Simulation summary

Formula	Symmetry	System	lab value	Theory	Remark	Result
Al₂S₃	R-3c	-	Al2S3 (α, P61): band gap = 4.1 eV (300 K)	HSE06	-	calculated direct band gap 3.70 eV
Er2V2O7	Fd-3m	-	-	r2SCAN	-	daylight transmittance at a film thickness of 10 nm 78 %; −ε′/ε″ (633 nm) 0.00; reflectivity at 633 nm 21 %; reflectivity difference ΔR between polarisations at λ = 633 nm 0 points; mean interband contribution to Im ε between 800 and 2500 nm 2.2; mean absorption cross section per unit volume of a small sphere in water at wavelengths from 700 to 1350 nm 1.5 μm² per μm³
Ba₃SrMg₄F₁₆	Cm	-	-	r2SCAN	-	ion-clamped dielectric constant (r²SCAN) 2.19
orthorhombic PrGaO₃	-	-	-	Boltzmann equation in the hybrid HSE06	-	κ_C/(κ_P + κ_C) at room temperature (phonon BTE, HSE06) 9.41 %; HSE06 Boltzmann-transport lattice thermal conductivity anisotropy (highest/lowest direction) at room temperature 1.30; lowest directional lattice thermal conductivity at room temperature from the Boltzmann transport equation with HSE06 5.04 W m-1 K-1; mode-averaged relative phonon linewidth ⟨Γ/ω⟩ (HSE06 + BTE, 300 K) 2.71 %; orientationally averaged κ_ph at room temperature from the BTE with HSE06 force constants 5.91 W m-1 K-1; average lattice thermal conductivity at room temperature for a grain size of 20 nm (HSE06) 2.68 W m-1 K-1
ScSbS₃	P2₁/m	-	-	HSE06	-	cell volume per atom 25.2 Å³/atom
NaBa3In	Cmcm	-	-	r2SCAN+rVV10	-	magnetic moment 0.00 μ_B/atom
Na4Cu3FeO8	R-3m	-	-	r2SCAN+U	-	bulk elastic modulus 126 GPa
HgZnS₂	R3m	-	-	HSE06	-	calculated band-gap energy 1.39 eV
SrRh₄Si₃	P2₁/m	-	-	r2SCAN	-	electrical resistivity at 300 K 32.5 μΩ-cm
chalcopyrite AgGaTe₂	-	-	-	strained cells' levels (r2SCAN, without spin-orbit coupling)	-	hole deformation potential Ξ_h 2.6 eV
V₃MoO₆	R3	gap: own, wavelength: 589, thickness: 50	-	r2SCAN with independent particles and r2SCAN's gap	-	abs. coeff. (589 nm) 31.67 per μm; theoretical maximum solar cell efficiency for a film 50 nm thick 0.1 %; IPA optical dielectric constant 24.64
LiBC	P63/mmc	-	-	r2SCAN+rVV10	-	r2SCAN phonon thermal conductivity in the a direction at room temperature from Boltzmann transport theory 132.71 W m-1 K-1; κ_lat,b (300 K, BTE, r2SCAN) 132.71 W m-1 K-1; lattice thermal conductivity κ_L in the c direction at room temperature from the phonon BTE with the r2SCAN functional 27.99 W m-1 K-1; mean free path above which phonons carry half of the heat at room temperature (Boltzmann transport, r²SCAN) 43.8 nm; isotopically pure average lattice thermal conductivity at room temperature (r2SCAN, BTE) 111.34 W m-1 K-1; relative weight of four-phonon processes in the scattering of heat-conducting phonons at room temperature (r2SCAN Boltzmann transport) 10.5 %
Pr3Rh7Pd2	R-3m	-	-	r2SCAN	-	width of the photon-energy interval showing hyperbolic behaviour 0.00 eV; chroma in the L*a*b* color space 4; color coordinate L* 83; CIELAB red–green component 3; b* 3; minimum ħω_p over polarizations 2.81 eV
Ni₃Cu₁₃	Amm2	-	-	r2SCAN	-	ratio of the second-largest to the largest principal plasma energy 0.95; α_sol (flat surface) 28 %; daylight transmittance at a film thickness of 200 nm 0.00 %; −ε′/ε″ (555 nm) 0.76; reflectivity at 555 nm 66 %; reflectivity difference ΔR between polarisations at λ = 555 nm 3 points
(0 0 1) TaRu₂ surface	Pnma	-	-	r2SCAN+rVV10	-	surface energy per unit area 3.25 J m-2
CrB-type VB	Cmcm	-	density = 5.44 g/cm³ (CrB type, pycnometry)	PBEsol	-	mass density 5.79 g/cc; decomposition energy (negative if stable) -54 meV per atom; electronic density of states at the Fermi level N(E_F) 0.30 per eV per atom
Rb₂ThMo₃O₁₂	C2/c	-	-	r2SCANh	without LO-TO splitting	highest Γ-point phonon frequency 994 cm^-1
(3 1 -3) Mn₂Pd₅Au₅ surface	C2/m	-	-	r2SCAN	-	workfunction 4.94 eV
LiPt₇	Fm-3m	-	-	Ziman's formula (on r2SCAN's electron-phonon coupling, with PBEsol's spin-orbit correction)	-	phonon-limited TCR at room temperature (r2SCAN, including any SOC correction) 0.349 % per K
TiTa6Nb2	P-3m1	(20-23) surface	-	r2SCAN	-	surface energy per unit area 2.52 J m-2
SrSn3Te4	Pm-3m	-	-	r2SCAN+rVV10	-	mass density 5.95 g/cc; cohesive energy E_c 3.49 eV per atom
Ti₄NbC₄	C2/m	-	-	PBEsol	-	electrical resistivity of a square nanowire 8 nm wide at room temperature 34.6 μΩ-cm
Ca₂Pd₃Ge	R-3m	-	-	r2SCAN, from the Fermi surface	-	average plasma frequency ω_p 4.17 eV
SrPdCu	Pnma	spin-orbit: if heavy	-	phonons alone in r2SCAN, at 300 K	-	r2SCAN electron-phonon resistivity at room temperature, SOC-corrected where applicable 12.76 μΩ-cm; electron λ_mfp (300 K, r2SCAN, any SOC correction applied) 14.8 nm